DFT results

Task: estimate the r2SCAN+SOC result for the neutral point defect V_B in B6Nb2Sc (P-31m, trigonal) (pure-element reservoirs, 54-atom supercell).
Answer: formation energy 1.73 eV

Q: What does GGA-PBEsol give for a neutral Pb vacancy (site 2 of 3) in Pb5SnSe6 (P-3m1) (36-atom cell, from the pure elements)?
A: The formation energy is 1.82 eV.

Task: estimate the r²SCAN result for the neutral point defect O_i in Au2Nb5 (I4/mmm, tetragonal) (35-atom host supercell, Nb-rich regime).
Answer: formation energy -3.79 eV

Q: What does SCAN+rVV10 give for a neutral Hf interstitial in Hf3GaC (Cmcm) (30-atom cell, from the pure elements) (remark: doubtful: it includes the strain energy of another functional's geometry)?
A: The formation energy is 4.88 eV.